Simulation summary

Compound, Case, Theory, Remark, Result
amorphous In-Ga-O with In:Ga = 1:1, "O vacancy (charge +1; the missing O was bonded to 1 In and 2 Ga; nearest metals In at 1.5 Å, Ga at 1.8 Å, Ga at 3.5 Å, Ga at 3.5 Å and In at 3.5 Å)", r2SCAN, not checked against measurements; a learned potential made the glass; this form is never the stable one in HSE06, "root-mean-square width of the entire electron spin resonance spectrum arising from indium, gallium and hydrogen hyperfine interactions 239.1 mT; overall ESR hyperfine broadening from In, Ga and H nuclei (standard deviation σ, single dominant nucleus excluded) 22.9 mT; normalized participation ratio of the spin density (~180-atom cell) 0.046"
amorphous InGaZnO4, "O vacancy (charge +1; the missing O was bonded to 2 In and 1 Ga; nearest metals In at 2.1 Å, In at 2.2 Å, Ga at 3.0 Å, In at 3.2 Å and Ga at 3.5 Å)", LAK on r2SCAN geometries, not checked against measurements; a learned potential made the glass; it may ionize in a larger cell; this form is never the stable one in HSE06, "root-mean-square width of the entire electron spin resonance spectrum arising from indium, gallium and hydrogen hyperfine interactions 491.1 mT; overall ESR hyperfine broadening from In, Ga and H nuclei (standard deviation σ, single dominant nucleus excluded) 46.4 mT; normalized participation ratio of the spin density (~170-atom cell) 0.039"
amorphous In-Ga-O with In:Ga = 1:2, "O vacancy (charge +1; the missing O was bonded to 1 In and 2 Ga; nearest metals Ga at 1.8 Å, Ga at 1.9 Å, In at 2.0 Å, Ga at 3.0 Å and Ga at 3.3 Å)", r2SCAN, not checked against measurements; a learned potential made the glass; this form is never the stable one in HSE06, "root-mean-square width of the entire electron spin resonance spectrum arising from indium, gallium and hydrogen hyperfine interactions 117.0 mT; overall ESR hyperfine broadening from In, Ga and H nuclei (standard deviation σ, single dominant nucleus excluded) 79.7 mT; normalized participation ratio of the spin density (~180-atom cell) 0.050"
amorphous In-Ga-Zn oxide (In:Ga:Zn = 3:2:1), "O vacancy (charge +1; the missing O was bonded to 2 In, 1 Ga and 1 Zn; nearest metals Ga at 2.0 Å, Zn at 2.5 Å, In at 2.7 Å, In at 3.1 Å and In at 3.6 Å)", HSE06 on r2SCAN geometries, not checked against measurements; a learned potential made the glass; it may ionize in a larger cell; this form is never the stable one in HSE06, "root-mean-square width of the entire electron spin resonance spectrum arising from indium, gallium and hydrogen hyperfine interactions 90.9 mT; overall ESR hyperfine broadening from In, Ga and H nuclei (standard deviation σ, single dominant nucleus excluded) 42.3 mT; normalized participation ratio of the spin density (~170-atom cell) 0.030"
"amorphous multicomponent oxide with In, Ga and Zn cations in a mole ratio of 1:3:2", "O vacancy (charge +1; the missing O was bonded to 1 In, 1 Ga and 2 Zn; nearest metals Ga at 1.6 Å, Zn at 1.9 Å, Zn at 2.3 Å, In at 2.7 Å and Ga at 3.5 Å)", r2SCAN, not checked against measurements; a learned potential made the glass; this form is never the stable one in HSE06, "root-mean-square width of the entire electron spin resonance spectrum arising from indium, gallium and hydrogen hyperfine interactions 109.8 mT; overall ESR hyperfine broadening from In, Ga and H nuclei (standard deviation σ, single dominant nucleus excluded) 7.3 mT; normalized participation ratio of the spin density (~170-atom cell) 0.032"
In₂O₃ in the amorphous phase, O vacancy (charge +1), r2SCAN, not checked against measurements; a learned potential made the glass; such forms are almost never the stable ones; most sites may ionize in a larger cell, "SD of the complete ESR hyperfine pattern from In, Ga and H (6-site average) 270.8 mT; narrowest overall EPR linewidth (standard deviation) from In, Ga and H hyperfine interactions across 6 sites 201.7 mT; largest overall EPR linewidth (standard deviation) from In, Ga and H hyperfine interactions across 6 sites 357.0 mT; site-to-site scatter (1σ, 6 sites) in the standard deviation of the entire EPR pattern arising from In, Ga and H hyperfine interactions 65.0 mT"
amorphous In-Ga-O with In:Ga = 2:1, "O vacancy (charge +1; the missing O was bonded to 1 In and 2 Ga; nearest metals Ga at 2.0 Å, In at 2.1 Å, Ga at 2.6 Å, Ga at 2.9 Å and In at 3.6 Å)", LAK on r2SCAN geometries, not checked against measurements; a learned potential made the glass; the structure isn't a minimum in HSE06; it may ionize in a larger cell; this form is never the stable one in HSE06, "root-mean-square width of the entire electron spin resonance spectrum arising from indium, gallium and hydrogen hyperfine interactions 241.9 mT; overall ESR hyperfine broadening from In, Ga and H nuclei (standard deviation σ, single dominant nucleus excluded) 60.9 mT; normalized participation ratio of the spin density (~180-atom cell) 0.083"
amorphous Ga-Zn-O with Ga:Zn = 1:1, "O vacancy (charge +1; the missing O was bonded to 2 Ga and 1 Zn; nearest metals Ga at 1.8 Å, Zn at 2.2 Å, Ga at 2.9 Å, Zn at 2.9 Å and Ga at 3.2 Å)", LAK on r2SCAN geometries, not checked against measurements; a learned potential made the glass; this form is never the stable one in HSE06, "root-mean-square width of the entire electron spin resonance spectrum arising from indium, gallium and hydrogen hyperfine interactions 109.9 mT; overall ESR hyperfine broadening from In, Ga and H nuclei (standard deviation σ, single dominant nucleus excluded) 2.0 mT; normalized participation ratio of the spin density (~160-atom cell) 0.030"
Ga₂O₃ in the amorphous phase, "O vacancy (charge +1; the missing O was bonded to 3 Ga; nearest metals Ga at 1.8 Å, Ga at 1.9 Å, Ga at 2.6 Å, Ga at 3.1 Å and Ga at 3.5 Å)", HSE06 on r2SCAN geometries, not checked against measurements; a learned potential made the glass; this form is never the stable one in HSE06, "root-mean-square width of the entire electron spin resonance spectrum arising from indium, gallium and hydrogen hyperfine interactions 107.3 mT; overall ESR hyperfine broadening from In, Ga and H nuclei (standard deviation σ, single dominant nucleus excluded) 13.9 mT; normalized participation ratio of the spin density (~180-atom cell) 0.030"
"amorphous multicomponent oxide with In, Ga and Zn cations in a mole ratio of 1:1:2", "O vacancy (charge +1; the missing O was bonded to 1 In and 2 Ga; nearest metals Ga at 1.8 Å, In at 2.3 Å, Ga at 3.0 Å, Zn at 3.1 Å and Ga at 3.4 Å)", r2SCAN, not checked against measurements; a learned potential made the glass; it may ionize in a larger cell; this form is never the stable one in HSE06, "root-mean-square width of the entire electron spin resonance spectrum arising from indium, gallium and hydrogen hyperfine interactions 123.9 mT; overall ESR hyperfine broadening from In, Ga and H nuclei (standard deviation σ, single dominant nucleus excluded) 60.8 mT; normalized participation ratio of the spin density (~160-atom cell) 0.069"
amorphous Ga-Zn-O with Ga:Zn = 1:2, "interstitial H (charge 0; as H on metal; nearest metals Zn at 1.7 Å, Zn at 1.9 Å, Zn at 2.9 Å, Zn at 3.0 Å and Ga at 3.1 Å)", LAK on r2SCAN geometries, not checked against measurements; a learned potential made the glass; this form is never the stable one in HSE06, "root-mean-square width of the entire electron spin resonance spectrum arising from indium, gallium and hydrogen hyperfine interactions 11.8 mT; overall ESR hyperfine broadening from In, Ga and H nuclei (standard deviation σ, single dominant nucleus excluded) 2.0 mT; normalized participation ratio of the spin density (~160-atom cell) 0.054"
amorphous Ga-Zn-O with Ga:Zn = 1:5, "interstitial H (charge 0; as H on metal; nearest metals Zn at 1.6 Å, Zn at 1.7 Å, Zn at 2.6 Å, Zn at 2.7 Å and Ga at 3.3 Å)", r2SCAN, not checked against measurements; a learned potential made the glass; the structure isn't a minimum in HSE06; this form is never the stable one in HSE06, "root-mean-square width of the entire electron spin resonance spectrum arising from indium, gallium and hydrogen hyperfine interactions 5.9 mT; overall ESR hyperfine broadening from In, Ga and H nuclei (standard deviation σ, single dominant nucleus excluded) 1.1 mT; normalized participation ratio of the spin density (~150-atom cell) 0.115"
amorphous In-Zn-O with In:Zn = 1:1, "O vacancy (charge +1; the missing O was bonded to 2 In and 1 Zn; nearest metals In at 1.9 Å, In at 2.0 Å, Zn at 2.1 Å, Zn at 3.4 Å and Zn at 3.4 Å)", HSE06 on r2SCAN geometries, not checked against measurements; a learned potential made the glass; it may ionize in a larger cell; this form is never the stable one in HSE06, "root-mean-square width of the entire electron spin resonance spectrum arising from indium, gallium and hydrogen hyperfine interactions 337.8 mT; overall ESR hyperfine broadening from In, Ga and H nuclei (standard deviation σ, single dominant nucleus excluded) 71.1 mT; normalized participation ratio of the spin density (~160-atom cell) 0.051"
"amorphous multicomponent oxide with In, Ga and Zn cations in a mole ratio of 2:1:1", "O vacancy (charge +1; the missing O was bonded to 3 In; nearest metals In at 1.8 Å, In at 2.1 Å, In at 2.3 Å, In at 3.1 Å and Ga at 3.3 Å)", LAK on r2SCAN geometries, not checked against measurements; a learned potential made the glass; it may ionize in a larger cell; this form is never the stable one in HSE06, "root-mean-square width of the entire electron spin resonance spectrum arising from indium, gallium and hydrogen hyperfine interactions 341.9 mT; overall ESR hyperfine broadening from In, Ga and H nuclei (standard deviation σ, single dominant nucleus excluded) 74.8 mT; normalized participation ratio of the spin density (~170-atom cell) 0.059"
amorphous In-Ga-Zn oxide (In:Ga:Zn = 1:1:4), "O vacancy holding two H (charge +1; as two H on metals; the missing O was bonded to 1 In and 3 Zn; nearest metals Zn at 1.8 Å, Zn at 1.9 Å, Zn at 2.1 Å, In at 2.6 Å and Ga at 3.2 Å)", HSE06 on r2SCAN geometries, not checked against measurements; a learned potential made the glass; this form is never the stable one in HSE06, "root-mean-square width of the entire electron spin resonance spectrum arising from indium, gallium and hydrogen hyperfine interactions 13.1 mT; overall ESR hyperfine broadening from In, Ga and H nuclei (standard deviation σ, single dominant nucleus excluded) 6.2 mT; normalized participation ratio of the spin density (~160-atom cell) 0.051"
amorphous In-Zn-O with In:Zn = 1:5, "O vacancy (charge +1; the missing O was bonded to 1 In and 3 Zn; nearest metals Zn at 1.7 Å, Zn at 2.3 Å, Zn at 2.4 Å, In at 2.6 Å and Zn at 3.3 Å)", r2SCAN, not checked against measurements; a learned potential made the glass; this form is never the stable one in HSE06, "root-mean-square width of the entire electron spin resonance spectrum arising from indium, gallium and hydrogen hyperfine interactions 11.7 mT; overall ESR hyperfine broadening from In, Ga and H nuclei (standard deviation σ, single dominant nucleus excluded) 6.0 mT; normalized participation ratio of the spin density (~150-atom cell) 0.061"
"amorphous multicomponent oxide with In, Ga and Zn cations in a mole ratio of 2:1:2", "O vacancy holding one H (charge 0; as H on metal; the missing O was bonded to 3 In and 1 Ga; nearest metals Ga at 1.8 Å, In at 2.4 Å, In at 2.5 Å, In at 2.6 Å and Ga at 3.4 Å)", LAK on r2SCAN geometries, not checked against measurements; a learned potential made the glass; it may ionize in a larger cell; this form is never the stable one in HSE06, "root-mean-square width of the entire electron spin resonance spectrum arising from indium, gallium and hydrogen hyperfine interactions 156.3 mT; overall ESR hyperfine broadening from In, Ga and H nuclei (standard deviation σ, single dominant nucleus excluded) 19.0 mT; normalized participation ratio of the spin density (~160-atom cell) 0.023"
amorphous In-Ga-Zn oxide (In:Ga:Zn = 1:2:1), "O vacancy (charge +1; the missing O was bonded to 1 In, 2 Ga and 1 Zn; nearest metals Ga at 1.9 Å, Zn at 2.0 Å, In at 2.3 Å, Ga at 2.5 Å and Ga at 3.1 Å)", HSE06 on r2SCAN geometries, not checked against measurements; a learned potential made the glass; this form is never the stable one in HSE06, "root-mean-square width of the entire electron spin resonance spectrum arising from indium, gallium and hydrogen hyperfine interactions 58.5 mT; overall ESR hyperfine broadening from In, Ga and H nuclei (standard deviation σ, single dominant nucleus excluded) 33.6 mT; normalized participation ratio of the spin density (~170-atom cell) 0.059"
"amorphous multicomponent oxide with In, Ga and Zn cations in a mole ratio of 1:3:6", "O vacancy (charge +1; the missing O was bonded to 1 In, 1 Ga and 2 Zn; nearest metals Ga at 1.8 Å, In at 2.0 Å, Zn at 2.1 Å, Zn at 2.1 Å and Zn at 3.5 Å)", LAK on r2SCAN geometries, not checked against measurements; a learned potential made the glass; this form is never the stable one in HSE06, "root-mean-square width of the entire electron spin resonance spectrum arising from indium, gallium and hydrogen hyperfine interactions 78.8 mT; overall ESR hyperfine broadening from In, Ga and H nuclei (standard deviation σ, single dominant nucleus excluded) 22.0 mT; normalized participation ratio of the spin density (~150-atom cell) 0.046"
amorphous In-Zn-O with In:Zn = 1:3, "O vacancy holding one H (charge 0; as H on metal; the missing O was bonded to 2 In and 2 Zn; nearest metals Zn at 2.0 Å, In at 2.1 Å, In at 2.4 Å, Zn at 3.0 Å and Zn at 3.1 Å)", HSE06 on r2SCAN geometries, not checked against measurements; a learned potential made the glass; this form is never the stable one in HSE06, "root-mean-square width of the entire electron spin resonance spectrum arising from indium, gallium and hydrogen hyperfine interactions 486.8 mT; overall ESR hyperfine broadening from In, Ga and H nuclei (standard deviation σ, single dominant nucleus excluded) 3.8 mT; normalized participation ratio of the spin density (~150-atom cell) 0.038"
"amorphous multicomponent oxide with In, Ga and Zn cations in a mole ratio of 2:1:3", "O vacancy (charge +1; the missing O was bonded to 1 In and 2 Zn; nearest metals Zn at 1.5 Å, In at 2.0 Å, Zn at 2.6 Å, Zn at 3.3 Å and Zn at 3.4 Å)", r2SCAN, not checked against measurements; a learned potential made the glass; it may ionize in a larger cell; this form is never the stable one in HSE06, "root-mean-square width of the entire electron spin resonance spectrum arising from indium, gallium and hydrogen hyperfine interactions 211.4 mT; overall ESR hyperfine broadening from In, Ga and H nuclei (standard deviation σ, single dominant nucleus excluded) 19.7 mT; normalized participation ratio of the spin density (~160-atom cell) 0.060"
"amorphous multicomponent oxide with In, Ga and Zn cations in a mole ratio of 3:1:2", "O vacancy (charge +1; the missing O was bonded to 1 In, 1 Ga and 2 Zn; nearest metals Ga at 1.9 Å, Zn at 2.0 Å, Zn at 2.4 Å, In at 2.6 Å and In at 3.4 Å)", LAK on r2SCAN geometries, not checked against measurements; a learned potential made the glass; this form is never the stable one in HSE06, "root-mean-square width of the entire electron spin resonance spectrum arising from indium, gallium and hydrogen hyperfine interactions 37.4 mT; overall ESR hyperfine broadening from In, Ga and H nuclei (standard deviation σ, single dominant nucleus excluded) 8.5 mT; normalized participation ratio of the spin density (~170-atom cell) 0.054"
"amorphous multicomponent oxide with In, Ga and Zn cations in a mole ratio of 1:4:1", "O vacancy (charge +1; the missing O was bonded to 1 In and 1 Ga; nearest metals Ga at 1.9 Å, In at 1.9 Å, Ga at 2.7 Å, Zn at 3.0 Å and Ga at 3.6 Å)", HSE06 on r2SCAN geometries, not checked against measurements; a learned potential made the glass; this form is never the stable one in HSE06, "root-mean-square width of the entire electron spin resonance spectrum arising from indium, gallium and hydrogen hyperfine interactions 194.0 mT; overall ESR hyperfine broadening from In, Ga and H nuclei (standard deviation σ, single dominant nucleus excluded) 50.8 mT; normalized participation ratio of the spin density (~170-atom cell) 0.041"
"amorphous multicomponent oxide with In, Ga and Zn cations in a mole ratio of 4:1:1", "O vacancy (charge +1; the missing O was bonded to 1 In, 1 Ga and 2 Zn; nearest metals Ga at 1.8 Å, In at 2.3 Å, Zn at 2.3 Å, Zn at 2.5 Å and Zn at 3.4 Å)", HSE06 on r2SCAN geometries, not checked against measurements; a learned potential made the glass; it may ionize in a larger cell; this form is never the stable one in HSE06, "root-mean-square width of the entire electron spin resonance spectrum arising from indium, gallium and hydrogen hyperfine interactions 69.5 mT; overall ESR hyperfine broadening from In, Ga and H nuclei (standard deviation σ, single dominant nucleus excluded) 31.1 mT; normalized participation ratio of the spin density (~170-atom cell) 0.039"
"amorphous multicomponent oxide with In, Ga and Zn cations in a mole ratio of 2:3:1", "O vacancy (charge +1; the missing O was bonded to 2 In and 2 Ga; nearest metals In at 2.0 Å, In at 2.4 Å, Ga at 2.4 Å, Ga at 2.7 Å and Zn at 3.1 Å)", LAK on r2SCAN geometries, not checked against measurements; a learned potential made the glass; it may ionize in a larger cell; this form is never the stable one in HSE06, "root-mean-square width of the entire electron spin resonance spectrum arising from indium, gallium and hydrogen hyperfine interactions 321.3 mT; overall ESR hyperfine broadening from In, Ga and H nuclei (standard deviation σ, single dominant nucleus excluded) 42.0 mT; normalized participation ratio of the spin density (~170-atom cell) 0.054"
amorphous In-Zn-O with In:Zn = 1:2, "interstitial H (charge 0; as H on metal; nearest metals Zn at 2.2 Å, In at 2.5 Å, In at 2.6 Å, In at 2.9 Å and Zn at 3.0 Å)", LAK on r2SCAN geometries, not checked against measurements; a learned potential made the glass; the structure isn't a minimum in HSE06; this form is never the stable one in HSE06, "root-mean-square width of the entire electron spin resonance spectrum arising from indium, gallium and hydrogen hyperfine interactions 25.7 mT; overall ESR hyperfine broadening from In, Ga and H nuclei (standard deviation σ, single dominant nucleus excluded) 14.5 mT; normalized participation ratio of the spin density (~160-atom cell) 0.027"
"amorphous multicomponent oxide with In, Ga and Zn cations in a mole ratio of 5:1:6", "O vacancy (charge +1; the missing O was bonded to 1 In, 1 Ga and 2 Zn; nearest metals Zn at 1.8 Å, Zn at 1.8 Å, In at 2.6 Å, Ga at 2.9 Å and Zn at 3.5 Å)", HSE06 on r2SCAN geometries, not checked against measurements; a learned potential made the glass; it may ionize in a larger cell; this form is never the stable one in HSE06, "root-mean-square width of the entire electron spin resonance spectrum arising from indium, gallium and hydrogen hyperfine interactions 16.1 mT; overall ESR hyperfine broadening from In, Ga and H nuclei (standard deviation σ, single dominant nucleus excluded) 14.0 mT; normalized participation ratio of the spin density (~160-atom cell) 0.060"
amorphous Ga-Zn-O with Ga:Zn = 5:1, "interstitial H (charge 0; as H on metal; nearest metals Ga at 2.0 Å, Ga at 2.4 Å, Ga at 2.9 Å, Ga at 3.0 Å and Ga at 3.0 Å)", r2SCAN, not checked against measurements; a learned potential made the glass; this form is never the stable one in HSE06, "root-mean-square width of the entire electron spin resonance spectrum arising from indium, gallium and hydrogen hyperfine interactions 20.7 mT; overall ESR hyperfine broadening from In, Ga and H nuclei (standard deviation σ, single dominant nucleus excluded) 3.4 mT; normalized participation ratio of the spin density (~170-atom cell) 0.023"